GaSn$_6$Te$_8$ (11$\bar{2}$3) [R$\bar{3}$, rhombohedral] by r2SCAN+rVV10 → surface energy 0.29 J/m2